VMn2Zn (space group P4/mmm)
functional: r2SCAN meta-GGA
CIELAB lightness: 76
CIELAB a*: 0.00
yellowness (b*): -2
chroma in the CIE L*a*b* colour space: 2

YAgNpS4 (space group No. 74)
functional: r2SCAN+rVV10 shifted to the HSE06 gap
long-wavelength index of refraction: 2.46
electronic contribution to the dielectric constant: 6.04
refractive index at 589 nm: 2.66
Δn (long-wavelength limit): 0.116
birefringence Δn at 589 nm: 0.197
direct absorption onset at α = 1 μm⁻¹: 2.68 eV

CaPd3Si2 (space group No. 12)
functional: r2SCAN meta-GGA
average net Bader charge per Ca atom: 1.42 e
average net Bader charge per Pd atom: -0.70 e
average net Bader charge per Si atom: 0.34 e

Ta2Ir2SnGe (space group No. 6)
functional: r2SCAN meta-GGA
density-of-states mass of conduction electrons: 0.49 m_e
effective density of states at the conduction band edge at 300 K: 8.7e+18 cm⁻³
energy separation to the next conduction band: 0.01 eV
effective hole mass: 0.82 m_e
hole density-of-states effective mass: 1.4 m_e
effective DOS Nv (T = 300 K): 4.3e+19 cm⁻³

iron(II) selenate (space group No. 62)
functional: r2SCAN+U
magnetization M: 0.0 Bohr magnetons per atom

HoTi2Ga4 (space group No. 139)
functional: r2SCAN meta-GGA
average net Bader charge per Ho atom: 1.48 e
average net Bader charge per Ti atom: 1.04 e
average net Bader charge per Ga atom: -0.89 e

ZnMn3Nb2O9 (space group No. 158)
functional: HSE06 hybrid DFT
maximum absolute local magnetic moment on Mn (atomic-sphere integration): 4.22 μB

NdDyCr2O8 (space group F222)
functional: r2SCAN+U
net magnetic moment excluding 4f moments: 2 μB per formula unit
magnetic polarization J with 4f moments omitted: 0.14 T

Na5CuAs2 (space group P63/mmc)
functional: r2SCAN meta-GGA
density-of-states mass of conduction electrons: 0.21 m_e
effective density of states at the conduction band edge at 300 K: 2.4e+18 cm⁻³
energy separation to the next conduction band: 0.94 eV
effective hole mass: 1.7 m_e
hole density-of-states effective mass: 3.1 m_e
effective DOS Nv (T = 300 K): 1.3e+20 cm⁻³

Mn2Ge3O8 (space group No. 12)
functional: r2SCAN+U shifted to the HSE06 gap
long-wavelength index of refraction: 1.88
electronic contribution to the dielectric constant: 3.53
refractive index at 589 nm: 1.90
Δn (long-wavelength limit): 0.027
birefringence Δn at 589 nm: 0.027
Abbe number: 46

Fe8O9 (space group No. 2)
functional: r2SCAN+U
dE_g/dP: -20.5 meV/GPa
calculated volumetric deformation potential of the energy gap: 3.20 eV
calculated change in the smallest direct energy gap per unit volumetric strain: 3.21 eV
d(log moment)/d(log volume): 0.11
bulk modulus: 156 GPa

Y3Mg3Zn2Al (space group No. 189)
functional: r2SCAN meta-GGA
shear modulus G: 29.3 GPa
Young's modulus: 75.3 GPa
Poisson coefficient: 0.28
density: 3.98 g/cm³
bulk modulus: 57.7 GPa
elastic anisotropy (universal index): 2.4

La2CuN2 (space group No. 139)
functional: r2SCAN meta-GGA
Vzz at the La nucleus: 17.5 ×10²¹ V/m²
EFG asymmetry (La): 0.00
modulus of the lanthanum nuclear quadrupole coupling e²Qq/h: 87.4 MHz
max. NQR freq. (La): 18.7 MHz
Vzz at the Cu nucleus: -8.55 ×10²¹ V/m²
EFG asymmetry (Cu): 0.00

KSnS3 (space group No. 2)
functional: r2SCAN+rVV10
mean K Bader volume: 22.0 Å3
mean Sn Bader volume: 16.3 Å3
mean S Bader volume: 31.0 Å3

PbGa2Br4 (space group No. 65)
functional: r2SCAN+rVV10
mean Pb Bader volume: 25.3 Å3
mean Ga Bader volume: 23.5 Å3
mean Br Bader volume: 39.0 Å3

Hf15Zr (space group P-6m2)
functional: r2SCAN meta-GGA
Hf 5d partial density of states at the Fermi level per eV per Hf atom: 0.54
Zr 4d partial density of states at the Fermi level per eV per Zr atom: 0.60

Sc6Ir5Al (space group No. 71)
functional: r2SCAN meta-GGA
C_abs/V of a small sphere in water (400–700 nm): 21 μm²/μm³
C_abs/V of a small sphere in water (700–1350 nm): 3.9 μm²/μm³

BaPbMnS3 (space group No. 63)
functional: r2SCAN+rVV10
calculated Eg^dir: 1.90 eV
calculated band gap including spin-orbit coupling: 1.61 eV

LaMn3Sc4O12 (space group No. 204)
functional: r2SCAN+U
elastic stiffness C11: 316 GPa
elastic stiffness C12: 125 GPa
elastic stiffness C44: 96.2 GPa

Na2Pd(SeO4)2 (space group P-1)
functional: r2SCAN meta-GGA
electron effective mass m*: 7.40 m_e

Hf3Ni2Ru (space group No. 123)
functional: r2SCAN meta-GGA
ρλ along the worst axis: 14.5 ×10⁻¹⁶ Ω m²

Ti2VAl2 (space group Amm2)
functional: r2SCAN meta-GGA
Ti 3d partial density of states at the Fermi level per eV per Ti atom: 0.81
V 3d partial density of states at the Fermi level per eV per V atom: 0.67
Al 3p partial density of states at the Fermi level per eV per Al atom: 0.092

Ca(VO)2(PO4)2·4H2O (space group P1)
functional: r2SCAN+U shifted to the HSE06 gap
direct absorption onset at α = 1 μm⁻¹: 3.98 eV
calculated energy difference ΔE (absorption onset minus band gap): 0.22 eV
direct absorption onset at α = 10 μm⁻¹: 6.55 eV
optical absorption coefficient for vertical transitions at a wavelength of 589 nm: 0.00 per μm
ideal solar cell efficiency for a 0.5 μm thick absorber with direct absorption only: 0.0 %

K10PbHf3Mo12O48 (space group No. 148)
functional: r2SCAN meta-GGA
E_form: -2.4 eV per atom

La2FePtN (space group No. 123)
functional: r2SCAN+SOC
iron orbital moment m_orb for S ∥ c: 0.062 μB
platinum orbital moment m_orb for S ∥ c: 0.033 μB
orbital moment μL of Fe for spins parallel to the a axis: 0.032 μB
orbital moment μL of Pt for spins parallel to the a axis: 0.015 μB

TiPtAl (space group No. 190)
functional: r2SCAN meta-GGA
modulus of the aluminum nuclear quadrupole coupling e²Qq/h: 5.11 MHz
max. NQR freq. (Al): 1.53 MHz

C6H8CaN2O8S2 (space group No. 2)
functional: r2SCAN+rVV10
mean Ca Bader volume: 12.0 Å3
mean C Bader volume: 6.9 Å3
mean O Bader volume: 17.5 Å3
mean N Bader volume: 14.6 Å3
mean H Bader volume: 1.9 Å3
mean S Bader volume: 23.1 Å3

AgCuF3 (space group No. 194)
functional: r2SCAN meta-GGA
E_form: -1.5 eV per atom

KLi2AcBi2 (space group P-3m1)
functional: r2SCAN+rVV10
E above hull: 0.0 meV/atom
cohesive energy (E_coh): 3.03 eV per atom
density: 6.18 g/cm³
DFT+SOC formation energy: -0.834 eV per atom

Ni3Pt2Au (space group No. 123)
functional: r2SCAN meta-GGA
450 nm reflectance: 60 %
550 nm reflectance: 67 %
633 nm reflectance: 71 %
650 nm reflectance: 71 %

Rb3CeSc3Se8 (space group No. 166)
functional: r2SCAN+rVV10
ab-plane hole mass: 0.69 m_e
hole effective mass along the c axis: 19 m_e

Ca8P5Br (space group No. 82)
functional: r2SCAN meta-GGA
electron occupation of the 3p subshell per phosphorus atom: 5.0
occupied P 3p band centre relative to the VBM: -1.33 eV
electron occupation of the 4p subshell per bromine atom: 5.7
occupied Br 4p band centre relative to the VBM: -5.33 eV